| crystal | system | functional | Wiberg bond order, W–carboxyl O (minimum) | maximum bond order (Wiberg) between W and a coordinated carboxyl O | Wiberg index of the tungsten–oxo bond |
|---|---|---|---|---|---|
| aqueous [WO2(C3H2O4)2]²⁻ | distorted octahedral, singlet, ligand bound by 4 carboxyl O; ligand, in any protonation state: malonate | ωB97M-V/SMD//B3LYP-D4 with no outer waters | 0.34 | 0.57 | 1.66 |